{"formula": "CuGaSeS", "sg": "Cc, no. 9", "xc": "PET-OMAD-S (machine-learned potential)", "heat of formation [eV atom⁻¹]": -0.53}
{"formula": "In3GaSe3S", "sg": "R3m, no. 160", "xc": "rev-vdW-DF2", "heat of formation [eV atom⁻¹]": -0.53}
{"formula": "BeHgS2", "sg": "Pmc21, no. 26", "xc": "DFT-LDA", "heat of formation [eV atom⁻¹]": -0.67}
{"formula": "HfScCu", "sg": "P4/mmm, no. 123", "xc": "HSE06 hybrid DFT", "heat of formation [eV atom⁻¹]": -0.06}
{"formula": "MgSnPAs", "sg": "I212121, no. 24", "xc": "DFT-LDA", "heat of formation [eV atom⁻¹]": -0.28}
{"formula": "zinc pyroarsenate", "sg": "C2/m, no. 12", "xc": "HSE06 hybrid DFT", "heat of formation [eV atom⁻¹]": -1.39}
{"formula": "Ag4S3", "sg": "I41/amd", "xc": "MACE-MPA-0 (machine-learned potential)", "heat of formation [eV atom⁻¹]": 0.01}
{"formula": "MgRuCuSi", "sg": "F-43m, no. 216", "xc": "DFT (PBEsol)", "heat of formation [eV atom⁻¹]": -0.17}
{"formula": "CaLa2Ga3", "sg": "P4/mmm, no. 123", "xc": "BEEF-vdW", "heat of formation [eV atom⁻¹]": -0.53}
{"formula": "KLiCdO2", "sg": "P3m1, no. 156", "xc": "DFT (PBEsol)", "heat of formation [eV atom⁻¹]": -1.35}
{"formula": "MgLaPdSi2", "sg": "I-4m2, no. 119", "xc": "r2SCAN meta-GGA", "heat of formation [eV atom⁻¹]": -0.80}
{"formula": "Cu2CdGeS2Te2", "sg": "C2", "xc": "r2SCAN+D3(BJ)", "remark": "doubtful: it includes the strain energy of another functional's geometry", "heat of formation [eV atom⁻¹]": -0.35}